First-principles data

Calculations on a vacant O site in InGaZnO₄ (P2/m) (ordered-cation cell, O site, neighbours 1 Ga + 3 In, d_avg = 2.15 Å, M = 0 μB (q = +2), M = 1 μB (q = +1), metastable at q = +1) with DD-r2SCAN (remark: one charge is never the lowest (negative U); such values missed their lab check) yield a relaxation energy (charge +2, from the geometry of charge +1) of 1.06 eV, a Huang Rhys factor (charge +2, from the geometry of charge +1) of 41, an effective phonon energy (charge +2, along the +2/+1 configuration coordinate) of 22 meV, an effective phonon energy (charge +1, along the +2/+1 configuration coordinate) of 20 meV and an emission width at 0 K (hole capture at charge +1) of 0.45 eV.